Crystal, Space group, Theory, Remark, Energy of mixing from CaSiO3 and CaGeO3 in the Pm-3m structure [meV/atom]
Ca2SiGeO6, Fm-3m, HSE06, doubtful: the cell and its end members may not have kept one structure, 1.197